## (110) tetragonal PtNi2 surface (space group No. 139), film thickness 7.5 Å
PBEsol results
magnetic moment per atom: 0.54 μB/atom

## hexagonal ordered GaTe0.5Se0.5 (space group No. 186), neutral interstitial copper, 72-atom supercell, referenced to the pure elements
PET-OMat-S (machine-learned potential) results
remark: doubtful: it includes the strain energy of another functional's geometry
defect formation enthalpy ΔHf: 0.82 eV

## (010) FeB-type TiSi surface (space group No. 62), film thickness 3.6 Å
PBE results
density of states N(E) averaged over approximately EF ± 0.2 eV: 0.856 states/eV per atom

## (100) tetragonal Co2NiSi6 surface (space group No. 139), film thickness 3.8 Å
PBE results
E_vac − EF: 4.71 eV

## (11-20) hexagonal KSn2AsBr2 surface (space group No. 187), film thickness 4.2 Å
SCAN results
ionisation energy: 4.60 eV

## trigonal Zr2Pt3S3Se7 (space group No. 156)
PBE+D3(BJ) results
density of states N(E) averaged over approximately EF ± 0.4 eV: 0.175 states/eV per atom

## monoclinic Ni2Cu3 (space group No. 12)
EAM (force field) results
remark: without LO-TO splitting
top zone-centre optical mode: 256 cm-1

## layered hexagonal AlN, neutral missing nitrogen atom, in the aluminum-rich limit, using a cell of 48 atoms
PET-OMat-S (machine-learned potential) results
defect formation enthalpy ΔHf: 1.54 eV

## PbFCl-type BiOBr, neutral missing bismuth atom, 24-atom supercell, referenced to the pure elements
rSCAN results
remark: doubtful: it includes the strain energy of another functional's geometry
defect formation enthalpy ΔHf: 7.11 eV

## cubic Si7C (space group No. 215), neutral missing silicon atom (next to 1 C), in the silicon-rich limit, using a cell of 32 atoms
PET-OMat-S (machine-learned potential) results
defect formation enthalpy ΔHf: 2.17 eV

## monoclinic ScBiSb2Te6 (space group No. 6)
PBE+D3(BJ) results
hole conductivity effective mass (directional harmonic mean): 0.125 m_0
VRH shear modulus G: 21.96 GPa
Young's modulus E in the Hill approximation: 54.56 GPa
maximum phonon frequency at Γ (simulation cell): 217.8 cm-1
alloy formation enthalpy from the P2/m parent compounds BiSbTe3 and ScSbTe3: -2.144 meV atom⁻¹

## monoclinic HfZrTiN3 (space group No. 5)
PBEsol results
length of lattice vector a: 5.432 Å
cell length b: 9.405 Å
cell length c: 3.134 Å
ρ_calc: 9.128 g cm⁻³
avg. NN distance rNN: 2.188 Å
average bond length from Ti to its 6 closest atoms: 2.198 Å